DFT results

According to vdW-DF-cx, an ultrathin sheet of MnBi$_{2}$Te$_{4}$ (#166) (number of layers: 1) has an electron affinity of 4.00 eV.
At the PBE+D3(BJ) level, the (001) surface of K3Cl2Br (Immm) (20.7 Å film) shows an electron affinity of 0.68 eV.
According to LDA, a (110)-oriented surface of HfGeTe$_{4}$ (#36) (thickness t = 3.8 Å) has an electron affinity of 4.08 eV.
According to revPBE, a (110)-oriented surface of GaSb (thickness t = 13.2 Å) has an electron affinity of 3.76 eV. Measurements on it find an electron affinity of 4.06 eV (single crystal, (110) face, photoelectric threshold minus gap).
According to HSEsol, a (11-20) film of Sb (about 11 Å thick, with As for the outermost Sb) (remark: doubtful: the step to a band edge, which was taken from another method's bands, may not hold here) has an electron affinity of 4.86 eV.
According to HSE06@PBE, a (10$\bar{1}$0)-oriented surface of wurtzite ZnS (thickness t = 6.7 Å) has an electron affinity of 3.39 eV. As measured, ZnS (cubic, F-43m) has an electron affinity of 3.9 eV (298 K).
According to revPBE, a (110)-oriented surface of 3C-SiC (#216) (H-passivated thin film, t = 13.9 Å) has an electron affinity of 3.29 eV.
According to WC, the (11-20) surface of CuPt-ordered In2SbAs (R3m) (6.7 Å film) has an electron affinity of 4.39 eV.
According to HSE06, an ultrathin sheet of Bi$_{2}$S$_{2}$Se (remark: doubtful) has an electron affinity of 4.92 eV.
According to PBE, a (110)-oriented surface of ordered Sn$_{0.5}$Ge$_{0.5}$ (#216) (H-passivated thin film, t = 8.8 Å) has an electron affinity of 3.97 eV.
According to PBEsol, the (010) surface of Ga3AlSb4 (Cm) (10.8 Å film) has an electron affinity of 4.15 eV.
According to PBEsol, a (11$\bar{2}$0)-oriented surface of ordered Ga$_{0.5}$Al$_{1.5}$O$_{3}$ (#148) (thickness t = 7.3 Å) has an electron affinity of 4.30 eV.